Calculated properties

r2SCAN+rVV10 predicts that the Ba5CaTe6(131) surface (C2/m) (top layer Te, then Ba5CaTe4) has a direction-averaged surface stress (tensile positive) of 0.5 N/m.

r²SCAN predicts that the YFeSi2(001) surface (P21/m) (top layer Si, then Y) has a direction-averaged surface stress (tensile positive) of 0.3 N/m.

r²SCAN gives the Cs2Li3GaO4(011) surface (Ibam) (top layer Li, then O) a direction-averaged surface stress (tensile positive) of 0.5 N/m.

r2SCAN+rVV10 predicts that the Sn3WO6(100) surface (C2/c) (top layer 0.5 Sn (out of Sn2O), then half a plane of O, half a plane of O, O, Sn1.5O (out of Sn2O) and SnW) has a direction-averaged surface stress (tensile positive) of 0.3 N/m.

r2SCAN+rVV10 predicts that the simple cubic bismuth(110) surface (top layer half a plane of Bi, then Bi) has a direction-averaged surface stress (tensile positive) of 0.2 N/m.

r²SCAN gives the (110) surface of rock-salt TiC (Fm-3m) (ending in TiC over TiC) a direction-averaged surface stress (tensile positive) of 1.0 N/m.

r2SCAN+rVV10 predicts that the (201) surface of Y4PTe3 (Cmmm) (ending in Y over Y2PTe3) has a direction-averaged surface stress (tensile positive) of 1.6 N/m.

r2SCAN+rVV10 gives the (001) surface of CuZn(OH)3Cl (P21/m) (ending in Cl over 3 H) a direction-averaged surface stress (tensile positive) of 0.0 N/m.

r2SCAN+rVV10 predicts that the NaCl-type dysprosium antimonide(110) surface (top layer DySb, then DySb) has a direction-averaged surface stress (tensile positive) of 1.2 N/m.

r²SCAN gives the Ni2FeGa(110) surface (Fm-3m) (top layer Ni2FeGa, then Ni2FeGa) a direction-averaged surface stress (tensile positive) of 3.3 N/m.

r2SCAN+rVV10 gives the AgCd2GaTe4(001) surface (I-42m) (top layer half a plane of Cd, then 2 Te) a direction-averaged surface stress (tensile positive) of 0.3 N/m.

r²SCAN gives the La2Pd4GaSi3(112) surface (P-4m2) (top layer PdSi, then La2Pd2GaSi) a direction-averaged surface stress (tensile positive) of 0.9 N/m.

r²SCAN predicts that the Heusler Co2ZrSn(100) surface (top layer half a plane of Co, then ZrSn) has a direction-averaged surface stress (tensile positive) of 1.4 N/m.

r²SCAN predicts that the (110) surface of Mn5Co (Cmmm) (ending in half a plane of Mn over Mn, Mn and Co) has a direction-averaged surface stress (tensile positive) of 2.0 N/m.

r²SCAN predicts that the Ni2TaGa(100) surface (Fm-3m) (top layer half a plane of Ni, then TaGa) has a direction-averaged surface stress (tensile positive) of 3.2 N/m.

r²SCAN predicts that the (001) surface of AgInTiS3 (Cmcm) (ending in half a plane of AgInS over S) has a direction-averaged surface stress (tensile positive) of 0.6 N/m.

r²SCAN predicts that the Sc4RhPt2Zn(10-11) surface (R-3m) (top layer half a plane of Zn, then Sc) has a direction-averaged surface stress (tensile positive) of 0.9 N/m.

r²SCAN predicts that the YbGa2Al2(001) surface (I4/mmm) (top layer half a plane of Yb, then Ga) has a direction-averaged surface stress (tensile positive) of 2.2 N/m.

r²SCAN predicts that the (010) surface of CeReB4 (Pbam) (ending in 2 B over Ce) has a direction-averaged surface stress (tensile positive) of 2.4 N/m.

r2SCAN+rVV10 predicts that the (001) surface of Cs4MnAs2S8 (P-1) (ending in Cs over 2 S) has a direction-averaged surface stress (tensile positive) of 0.2 N/m.

r²SCAN predicts that the (010) surface of FeCo5Al6 (Cmmm) (ending in Co2Al2 over FeCoAl2) has a direction-averaged surface stress (tensile positive) of 1.1 N/m.

r2SCAN+rVV10 predicts that the (0001) surface of BaPdSb (P-6m2) (ending in half a plane of Ba over PdSb) has a direction-averaged surface stress (tensile positive) of 0.0 N/m.

r²SCAN gives the DyCrB4(010) surface (Pbam) (top layer 2 B, then Dy) a direction-averaged surface stress (tensile positive) of 0.2 N/m.

r²SCAN predicts that the (100) surface of LaCoGe3 (I4mm) (ending in LaCoGe3 over LaCoGe3) has a direction-averaged surface stress (tensile positive) of 2.3 N/m.

r²SCAN gives the dichromium nitride(11-21) surface (P-31m) (top layer half a plane of N, then 3 Cr) a direction-averaged surface stress (tensile positive) of 0.3 N/m.

r²SCAN predicts that the (111) surface of L12 YPt3 (Pm-3m) (ending in YPt3 over YPt3) has a direction-averaged surface stress (tensile positive) of 2.7 N/m.

r²SCAN predicts that the (110) surface of TcAl6 (Cmcm) (ending in Al over 2 Al) has a direction-averaged surface stress (tensile positive) of 1.4 N/m.

r²SCAN predicts that the NdRh2Si2(101) surface (I4/mmm) (top layer Si, then Rh) has a direction-averaged surface stress (tensile positive) of 1.4 N/m.

r2SCAN+rVV10 gives the Ag2GeTe2S(110) surface (Cmc21) (top layer GeTeS, then Ag) a direction-averaged surface stress (tensile positive) of 0.1 N/m.

r²SCAN predicts that the Pt3Cd(010) surface (Cmmm) (top layer half a plane of Pt, then PtCd) has a direction-averaged surface stress (tensile positive) of 1.6 N/m.

r²SCAN predicts that the (101) surface of Ge5TeSe4 (C2/m) (ending in Ge5TeSe4 over Ge5TeSe4) has a direction-averaged surface stress (tensile positive) of -1.1 N/m.

r²SCAN predicts that the Cu3Sn(101) surface (I4/mmm) (top layer half a plane of Cu, then Cu and Sn) has a direction-averaged surface stress (tensile positive) of 0.8 N/m.